LDA run on Tc₄TaTi₄ (space group I4mm) finished: calculated density = 9.74 g cm⁻³, D(EF) = 0.85 per eV per atom
r2SCAN run on PdMnSr₂Si (space group Cmcm) finished: calculated density = 4.84 g cm⁻³, E_coh per atom = 3.63 eV/atom, D(EF) = 0.24 per eV per atom
PBE run on Ni₄H₃ (space group Pm3̄m) finished: calculated density = 7.93 g cm⁻³, energy above the lowest-energy combination of other phases = 20 meV per atom, E_coh per atom = 3.70 eV/atom, D(EF) = 0.70 per eV per atom
r2SCAN run on CsRbSe2 (space group Imm2) finished: calculated density = 3.40 g cm⁻³, energy above the lowest-energy combination of other phases = 19 meV per atom, E_coh per atom = 2.73 eV/atom
r²SCAN+U run on Mn7O8 (space group P-42m) finished: calculated density = 4.12 g cm⁻³
PBE run on VCuBaS₄ (space group P4/nbm) finished: calculated density = 3.55 g cm⁻³, E_coh per atom = 4.45 eV/atom
r²SCAN+rVV10 run on BaKAs (space group P6₃/mmc) finished: calculated density = 4.18 g cm⁻³, energy above the lowest-energy combination of other phases = 163 meV per atom, E_coh per atom = 2.92 eV/atom
r2SCAN run on Al₃YC₃ (space group P6₃/mmc) finished: calculated density = 3.91 g cm⁻³, E_coh per atom = 5.82 eV/atom